Computed values

C_O point defect close to the interface of amorphous HfO2 on amorphous InGaZnO4 (6.7 Å deep in a-InGaZnO4, measured from interface 1) was studied in r²SCAN (remark: one site in one model; shallow levels aren't counted; includes a wider rearrangement of the stack), where its charge state stable throughout the band gap of amorphous InGaZnO4 equals 6 e.